DFT results

With LAK on r²SCAN geometries, we obtain for an In atom (with a share of the trapped electrons; neighbours O at 2.17 and 2.22 Å; nearest metal Zn at 3.21 Å; 3.54 Å from the defect) at interstitial H (charge -1; as a hydroxyl; nearest metals Ga at 2.4 Å, Ga at 2.5 Å, Zn at 2.5 Å, Zn at 3.2 Å and In at 3.4 Å) in amorphous InGaZnO4 of low density (4.75 g/cm³) (remark: such values missed their lab check, which had only other elements; a learned potential made the glass; metals trap two of the electrons, and in HSE06 such forms are almost never as stable as charge +1; includes a lasting rearrangement of the glass) a nuclear quadrupole interaction constant C_Q(¹¹⁵In) of -399 MHz and a ηQ of 0.89.